DFT results

Q: What does LDA give for BaSrZnMoO6 in F-43m?
A: The lowest q = 0 optical phonon frequency ν_opt (minus sign if imaginary) is -84.33 cm⁻¹.

Task: estimate the LDA result for MnAl5 in P-62m.
Answer: lowest q = 0 optical phonon frequency ν_opt (minus sign if imaginary) 166.0 cm⁻¹

Task: estimate the PBEsol result for YCaSeS in R3m, no. 160 (under +2.4% shear between [0001] and [1-100]).
Answer: lowest q = 0 optical phonon frequency ν_opt (minus sign if imaginary) 152.7 cm⁻¹

Q: What does PBEsol give for Ti3CO8 in P1, no. 1?
A: The lowest q = 0 optical phonon frequency ν_opt (minus sign if imaginary) is 30.07 cm⁻¹, the average ε∞ is 3.032 and the n_avg (long-wavelength limit, mean over directions) is 1.741.

Task: estimate the PBEsol result for CuLuSi in P63mc, no. 186 (ε_biax = +3% in the (0001) plane, all other strains zero).
Answer: lowest q = 0 optical phonon frequency ν_opt (minus sign if imaginary) 95.42 cm⁻¹

Task: estimate the HSE06 result for AgPdYCa in F-43m, no. 216.
Answer: lowest q = 0 optical phonon frequency ν_opt (minus sign if imaginary) 60.98 cm⁻¹

Q: What does r2SCAN give for LaAg2Ga2 in I4/mmm (remark: doubtful)?
A: The lowest q = 0 optical phonon frequency ν_opt (minus sign if imaginary) is 52.09 cm⁻¹.

Q: What does LDA give for CuSrAs in P63/mmc, no. 194?
A: The lowest q = 0 optical phonon frequency ν_opt (minus sign if imaginary) is 82.56 cm⁻¹.

Q: What does PET-OMAD-S (machine-learned potential) give for Ga3P3Te4Se2 in P-1, no. 2?
A: The lowest q = 0 optical phonon frequency ν_opt (minus sign if imaginary) is -81.41 cm⁻¹.

Task: estimate the LDA result for GaCdSbTe in R3m, no. 160 ((0001) plane strained biaxially by +0.75%).
Answer: lowest q = 0 optical phonon frequency ν_opt (minus sign if imaginary) 34.42 cm⁻¹

Q: What does MACE-MPA-0 (machine-learned potential) give for Al3MnTiHf2 in P6mm, no. 183 (uniaxial ε_[11-20] = +2%, ε⊥ = 0)?
A: The lowest q = 0 optical phonon frequency ν_opt (minus sign if imaginary) is 102.7 cm⁻¹.

Q: What does r2SCAN give for TiSc2N3 in I4/mmm, no. 139?
A: The lowest q = 0 optical phonon frequency ν_opt (minus sign if imaginary) is 245.8 cm⁻¹.